Calculated properties

Bi diffusion along the Σ11 (113)[1-10] symmetric tilt grain boundary in fcc Rh was studied in r2SCAN (remark: this method missed its lab check), where its ΔE_sub of Bi relative to the most stable Bi state there equals 0.00 eV and its ΔE(Bi_Rh–V_Rh) vs. the lowest-energy Bi configuration there equals 0.58 eV.